Computed values

Calculations on gaseous SCl2 with PBE0-D3(BJ) yield a μ of 0.33 D, a HOMO energy level of -7.15 eV, a computed HOMO–LUMO gap of 4.76 eV, a vibrational zero-point energy of 7.7 kJ/mol, a S°(298 K) of 281 J/(mol K) and a harmonic frequency of the mode with the highest IR intensity of 536 cm⁻¹.
With scalar-relativistic r²SCAN, we obtain for a neutral Cr atom interacting with a neutral W atom in vacuum (positive sign corresponds to δ+ on W, lowest electronic state obtained) a dipole moment with the atoms 1.3 Å apart of -1.68 D, a dipole moment with the atoms 1.4 Å apart of -1.77 D, a dipole moment with the atoms 1.5 Å apart of -1.87 D, a dipole moment with the atoms 1.6 Å apart of -1.78 D, a dipole moment with the atoms 1.8 Å apart of -1.22 D and a dipole moment with the atoms 2 Å apart of -1.12 D.
With scalar-relativistic r²SCAN, we obtain for a neutral Kr atom interacting with a neutral I atom in vacuum (positive sign corresponds to δ+ on I, lowest electronic state obtained) a dipole moment with the atoms 2.2 Å apart of -2.61 D, a dipole moment with the atoms 2.4 Å apart of -2.34 D, a dipole moment with the atoms 2.6 Å apart of -2.01 D, a dipole moment with the atoms 2.8 Å apart of -1.65 D, a dipole moment with the atoms 3 Å apart of -1.28 D and a dipole moment with the atoms 3.25 Å apart of -0.89 D.
With scalar-relativistic r²SCAN, we obtain for a neutral V atom interacting with a neutral Kr atom in vacuum (positive sign corresponds to δ+ on Kr, lowest electronic state obtained) a dipole moment with the atoms 0.6 Å apart of 2.81 D, a dipole moment with the atoms 0.7 Å apart of 2.16 D, a dipole moment with the atoms 0.8 Å apart of 1.61 D, a dipole moment with the atoms 0.9 Å apart of 0.69 D, a dipole moment with the atoms 1 Å apart of 0.25 D and a dipole moment with the atoms 1.1 Å apart of 0.09 D.
Calculations on gaseous VO(CH3)Cl2 with ωB97X-D3(BJ) yield a molecular dipole moment of 2.08 D.
With ωB97X-D3(BJ), we obtain for gaseous PtH2(PF3)3 a molecular dipole moment of 0.00 D.
With PBE0-D3(BJ), we obtain for gaseous Ru(cymene)(tmm) (cymene: p-cymene, tmm: trimethylenemethane) a permanent dipole moment of 2.50 D, a HOMO energy level of -5.63 eV, a computed HOMO-LUMO gap of 5.38 eV, an E<sub>ZPE</sub> of 793.9 kJ/mol and a S°(298 K) of 516 J/(mol K).
Calculations on a neutral V atom interacting with a neutral Ga atom in vacuum (positive sign corresponds to δ+ on Ga, lowest electronic state obtained) with scalar-relativistic r²SCAN yield a dipole moment with the atoms 0.6 Å apart of -2.51 D, a dipole moment with the atoms 0.7 Å apart of -3.22 D, a dipole moment with the atoms 0.8 Å apart of -3.76 D, a dipole moment with the atoms 0.9 Å apart of -5.38 D, a dipole moment with the atoms 1 Å apart of -5.76 D and a dipole moment with the atoms 1.1 Å apart of -5.37 D.
Calculations on a neutral Mo atom interacting with a neutral Ir atom in vacuum (positive sign corresponds to δ+ on Ir, lowest electronic state obtained) with scalar-relativistic r²SCAN yield a dipole moment with the atoms 1.4 Å apart of -0.47 D, a dipole moment with the atoms 1.5 Å apart of -0.48 D, a dipole moment with the atoms 1.6 Å apart of -0.56 D, a dipole moment with the atoms 1.8 Å apart of -1.05 D and a dipole moment with the atoms 2 Å apart of -1.92 D.
With scalar-relativistic r²SCAN, we obtain for a neutral Pt atom interacting with a neutral Hg atom in vacuum (positive sign corresponds to δ+ on Hg, lowest electronic state obtained) a dipole moment with the atoms 0.45 Å apart of 0.27 D, a dipole moment with the atoms 0.5 Å apart of 0.57 D, a dipole moment with the atoms 0.6 Å apart of 0.62 D, a dipole moment with the atoms 0.7 Å apart of 0.67 D, a dipole moment with the atoms 0.8 Å apart of 0.57 D and a dipole moment with the atoms 0.9 Å apart of 0.23 D.
With ωB97X-D3(BJ), we obtain for gaseous Ir(acac)(NH2)2(CO) (acac: acetylacetonate) a molecular dipole moment of 1.58 D.
Calculations on gaseous HfCl4(NMe3) (name: tetrachloro(trimethylamine)hafnium) with ωB97M-V without VV10//ωB97X-D3(BJ) yield a molecular dipole moment of 6.24 D.